First-principles data

Formula  Space group  System  Method  Remark  Lowest optical phonon frequency at Γ (imaginary shown as negative) [cm⁻¹]
molybdenum monoarsenide  #109  on the lattice of TaAs  r2SCAN meta-GGA  -  109.7
hexagonal barium zirconium selenide  -  at 1 GPa  MACE-MPA-0 (machine-learned potential)  -  -41.93
perovskite barium zirconium sulfide  #62  -  GGA-PBEsol  -  50.67
Ni3CoGe2Si2  #6  -  PET-OMat-S (machine-learned potential)  -  125.2
wurtzite lithium chloride  -  -  GGA-PBEsol  -  69.61
Ga2MgH8  #164  -  rev-vdW-DF2  -  -47.41
SnOS  #156  -  rev-vdW-DF2  -  226.9
Ga2In2P3As  #8  -  GGA-PBEsol  -  49.45
HgSnCO  R3m  -  MACE-MPA-0 (machine-learned potential)  -  38.70
Al3NiAg  #156  -  EAM (force field)  -  81.66
Al2GaInS6  #146  -  MACE-MPA-0+D3(BJ) (machine-learned potential)  -  90.97
Ru3PdGe4  #6  -  PET-OMat-S (machine-learned potential)  -  87.14
Li2Mg  #227  -1% biaxial strain in the (001) plane  GGA-PBEsol  doubtful  57.09
V3As2Se3  P-62m  -  PET-OMat-S (machine-learned potential)  not the ground state  49.53
β-cobalt aluminide  -  +1% biaxial strain in the (110) plane  PET-MAD-S 1.6 (machine-learned potential)  -  335.1
GaTe  -  sheet  r2SCAN meta-GGA  -  46.77
MoTiN2  #187  at 9 GPa  PET-OMat-S (machine-learned potential)  -  250.2
Cu3Au-type SnPd3  -  -  revPBE  -  96.62
antiperovskite AlTi3N  -  at 3 GPa  PBEsol+U  -  171.6
ordered AlAs0.875Sb0.125  #25  -  GGA-PBEsol  -  52.97
MgGeZnO3  #156  on the lattice of MgCdZnO3  SevenNet-0 (machine-learned potential)  -  -110.8
C40 chromium disilicide  -  +2.4% uniaxial strain along [0001]  GGA-PBEsol  -  203.4
yttrium dihydride  #225  on the lattice of LaH2  r2SCAN meta-GGA  -  599.1
L12 GaFe3  -  -  WC  -  187.8
K2Be2AsSb  P-6m2  -  DFT-LDA  doubtful  59.78
Ni3Sb  #221  -  r2SCAN meta-GGA  -  146.8
Fe4NiMgO8  #216  -  PET-OMat-S (machine-learned potential)  -  190.7
KLaSn2O6  P4/mmm  -  PBEsol+U  -  39.53
SiGe  Pmma  -  BLYP  -  108.3
Ti3CN2  #164  +1.5% biaxial strain in the (0001) plane  CHGNet 0.3.0 (machine-learned potential)  -  101.9
H4CaMgO4  #12  -  r2SCAN+D3(BJ)  -  -317.0
magnesium metasilicate  #12  +1.5% uniaxial strain along [010]  SevenNet-0 (machine-learned potential)  -  139.6